First-principles data

According to DFT (r2SCAN), interstitial O near the orthorhombic HfO2(100)/amorphous SiO2 interface (5.6 Å into the orthorhombic HfO2 from interface 2, bonded to 3 Hf + 1 O at charge 0, bonded to 3 Hf at charge -2, Fermi level at the VBM of orthorhombic HfO2, against O2 molecules) (remark: one site in one model; not checked against measurements) has a formation energy (charge 0) of 1.51 eV, a formation energy (charge -1) of 3.38 eV and a formation energy (charge -2) of 4.55 eV.